Calculated properties

r²SCAN run on Ta3LuO9 (No. 11), (100) biaxial strain, ε = -1.5% (remark: doubtful) finished: conduction-band effective mass = 1.18 m_0
r²SCAN run on TiHfPb2O6 (No. 225) finished: conduction-band effective mass = 0.85 m_0
mBJ run on CuAgSe (No. 63) finished: conduction-band effective mass = 1.39 m_0
LDA run on PbZnO2 (No. 99), uniaxial [100] strain of -2% finished: conduction-band effective mass = 0.56 m_0
PBEsol run on ZnMgS2 (No. 8) finished: conduction-band effective mass = 0.22 m_0
mBJ run on cubic ZrPbO3 (No. 221) finished: conduction-band effective mass = 0.35 m_0
r²SCAN run on AlLuSi2O7 (No. 15), cell parameters taken from LuScSi2O7 finished: conduction-band effective mass = 0.43 m_0
r²SCAN run on Sn2CaSrO6 (No. 44) finished: conduction-band effective mass = 0.36 m_0
PBEsol run on WMoCaBaO8 (No. 82) finished: conduction-band effective mass = 2.27 m_0
PBE run on Cu2BaO2 (No. 141) finished: conduction-band effective mass = 0.36 m_0
rev-vdW-DF2 run on WO2Br2 (Pmma), -1% uniaxial strain along [100] (remark: doubtful) finished: conduction-band effective mass = 0.41 m_0
PBE+D3(BJ) run on ZnK2SiH8 (No. 156) finished: conduction-band effective mass = 0.88 m_0
PBEsol run on Si5GeN8 (No. 6), under uniaxial strain of +2.4% in the [010] direction, other dimensions fixed finished: conduction-band effective mass = 0.48 m_0
PBE run on AlBi2ScO6 (No. 146), (0001) biaxial strain, ε = +2% finished: conduction-band effective mass = 0.54 m_0
rev-vdW-DF2 run on Sn2Ge2SeS2Te (No. 6) finished: conduction-band effective mass = 0.48 m_0
PBEsol run on HfZr4O10 (No. 166), (0001) biaxial strain, ε = +1% finished: conduction-band effective mass = 0.83 m_0